Calculations on Ru4RhNi (No. 156) (under 7.5 GPa pressure) with r2SCAN+rVV10 yield a density of states within about 0.2 eV of the Fermi level of 0.935 states/eV per atom.
With r2SCAN, we obtain for Pd2Ni13 (No. 2) (fixed Pd2Cu13 cell) a density of states within about 0.4 eV of the Fermi level of 1.196 states/eV per atom, a spin polarisation near the Fermi level of -76.21 % and a largest spin moment on one atom of 0.883 μB.